First-principles data

Task: estimate the r2SCAN+rVV10 result for TlYSn2Br8 (space group P2/m).
Answer: electrons per atom (filled shells, Tl 6s) 2.0, band centre from the valence band top (filled shells, Tl 6s) -3.54 eV, electrons per atom (filled shells, Tl 6p) 0.9, electrons per atom (filled shells, Y 4d) 1.7, electrons per atom (filled shells, Sn 5s) 2.0 and band centre from the valence band top (filled shells, Sn 5s) -5.13 eV

Q: What does DFT (r2SCAN) give for tetragonal Ga6Mg (space group P4/nbm)?
A: The reflectance (450 nm) is 79 %, the reflectance (550 nm) is 79 %, the reflectance (633 nm) is 76 % and the reflectance (650 nm) is 76 %.

Task: estimate the DFT (r2SCAN) result for orthorhombic AuCu5 (space group Cmmm).
Answer: interband ε2 (3 eV) 7.3 and interband ε2 (5 eV) 5.6

Q: What does DFT (r2SCAN) give for tetragonal Ag3AuLa2Sn4 (space group P-4m2)?
A: The field gradient Vzz (La) is 4.12 ×10²¹ V/m², the field gradient's asymmetry (La) is 0.20, the quadrupole coupling size (La) is 20.5 MHz and the highest NQR line (La) is 4.38 MHz.

Task: estimate the r2SCAN+rVV10 result for the 237Np Mössbauer spectrum of monoclinic BrNpO2 (space group P21/m).
Answer: isomer shift against NpAl2 (Np) -32 mm/s

Q: What does r2SCAN shifted to the HSE06 gap give for monoclinic BeK2O10Si4 (space group P21/c)?
A: The refractive index at long wavelengths is 1.52, the electronic permittivity is 2.32, the refractive index at 589 nm is 1.53, the birefringence at long wavelengths is 0.015, the birefringence at 589 nm is 0.016 and the Abbe number is 82.

Q: What does DFT (r2SCAN) give for hexagonal Co3Mg2Si (space group P63/mmc)?
A: The log moment slope with log volume is 0.81 and the hydrostatic bulk modulus is 125 GPa.

Task: estimate the DFT (r2SCAN) result for monoclinic CaCl2N2Sr3 (space group Cm).
Answer: r2SCAN gap without the coupling 2.29 eV